First-principles data

scalar-relativistic r²SCAN run on pair of neutral F and Cr atoms in vacuum, lowest electronic state found, spin-unrestricted finished: expectation value of S² (1.5 Å apart) = 8.76
optB88-vdW//rev-vdW-DF2 run on adlayer of atomic Si on Si-terminated hexagonal MoSi2(10-11), 1.07 nm² cell (remark: not checked against measurements) finished: mean formation energy per adsorbate (0.9 per nm², against SiH4(g) and H2(g)) = -0.45 eV, mean formation energy per adsorbate (3.7 per nm², against SiH4(g) and H2(g)) = -0.32 eV, mean formation energy per adsorbate (5.6 per nm², against SiH4(g) and H2(g)) = -0.17 eV, mean formation energy per adsorbate (7.5 per nm², against SiH4(g) and H2(g)) = -0.13 eV, mean formation energy per adsorbate (9.4 per nm², against SiH4(g) and H2(g)) = -0.08 eV, mean formation energy per adsorbate (11.2 per nm², against SiH4(g) and H2(g)) = -0.06 eV